First-principles data

InSc2AlN4 [P-4m2], neutral N vacancy (next to 2 In and 2 Sc), 32-atom cell by PBEsol → calculated gap between filled and empty levels 0.000 eV
ordered W0.5Mo0.5Te2 [P-6m2], scandium at the molybdenum position, 1 in 4 by HSE06 → calculated gap between filled and empty levels 0.000 eV, net spin moment of the cell 1.001 μB, largest spin moment on one atom 0.359 μB
In2AlGaAs3Sb [Pm], mercury at the aluminum position, 1 in 4 by PBEsol → calculated gap between filled and empty levels 0.000 eV
SnPb5S4Se2 [P2/m], neutral Se vacancy (site 1 of 2), 24-atom cell by r2SCAN → calculated gap between filled and empty levels 0.000 eV
ordered Sn0.2Ge0.1Si0.7 [Cm], boron at the silicon position (site 4 of 7), 14.3% B by PBE → calculated gap between filled and empty levels 0.000 eV
ordered InTe0.5Se0.5 [Pmn21], neutral selenium antisite on the tellurium site (site 1 of 2), 32-atom cell by LDA → calculated gap between filled and empty levels 0.083 eV
ordered Mg0.875Zn0.125O [P2/m], lithium at the magnesium position (site 3 of 5), 14.3% Li by PBEsol0 (remark: doubtful: the step to a band edge, which was taken from another method's bands, may not hold here) → calculated gap between filled and empty levels 0.000 eV
In5AlAs6 [Cm], neutral As-on-In antisite (site 1 of 5), 36-atom cell by optB88-vdW → calculated gap between filled and empty levels 0.000 eV
ordered Sn0.1Si0.4Ge0.5 [Cm], bismuth at the silicon position (site 4 of 4), 1 in 12 by optB88-vdW → calculated gap between filled and empty levels 0.000 eV
C11b FeAl2, tin at the aluminum position, 1 in 18 by PBEsol → calculated gap between filled and empty levels 0.000 eV
SnSi2C3 [P3m1], neutral Sn vacancy, 24-atom cell by MS2 (remark: doubtful: the moment doesn't fit the electron count, so bands are partly filled on this k-mesh) → calculated gap between filled and empty levels 0.000 eV
LaSi2NbO8 [I-4m2], aluminum at the silicon position (site 2 of 2), 1 in 8 by r2SCAN → calculated gap between filled and empty levels 0.000 eV